Simulation summary

With PBEsol, we obtain for In3AlAs2Bi2 [P3m1] a bulk modulus K of 45 GPa.

Calculations on La3Sr3P3TeSe2 [Cm] with SevenNet-l3i5 (machine-learned potential) yield a bulk modulus K of 52 GPa.